First-principles data

When Pt5TlSi [P4/mmm] (biaxially strained by +0.75% in the (001) plane) is calculated with DFT-PBEsol, the mean atomic volume is 16.1 Å³/atom.